Computed values

orthorhombic RuPtAl2 (Pmmm), ordering with P4/mmm symmetry, 33% of pairs unlike by PBEsol => mean density of states in a window of roughly ±0.4 eV centred on E_F 0.243 states/eV per atom, energy difference ΔE with respect to the P4/mmm arrangement having 67% dissimilar-atom pairs 26.00 meV per atom
rhombohedral MgMnCo2 (R-3m), cell parameters taken from MgMnRh2 by r2SCAN => mean density of states in a window of roughly ±0.4 eV centred on E_F 0.760 states/eV per atom, spin polarisation in the vicinity of the Fermi level -41.61 %, maximum atom-resolved spin moment 4.069 Bohr magnetons
In4CuO7 (C2/m), at 16 GPa by HSE12s => mean density of states in a window of roughly ±0.4 eV centred on E_F 0.044 states/eV per atom
MoReSe4 (P21/m) by r2SCAN+D3(BJ) => mean density of states in a window of roughly ±0.4 eV centred on E_F 0.302 states/eV per atom